First-principles data

A surface Rh atom (bonded to 9 Rh, and to C of the adsorbate; 0.1 Å above the adsorbate-free surface's top heavy atom; one of 3 alike) beside reacted Co(CO)3(NO) (split into C2CoNO3 (on Rh) and CO (on Rh)) on bare Rh(111) (coverage 1.01 per nm²) was studied in RPBE ΔSCF on r2SCAN+rVV10 geometries (remark: its lab check passed, but had no case like this; other products may be lower), where its core-level Rh 3d5/2 binding energy (from the Fermi level, calibrated to one measured line) equals 306.91 eV and its core-level Rh 3d5/2 binding-energy shift (relative to the substrate's own line) equals -0.31 eV.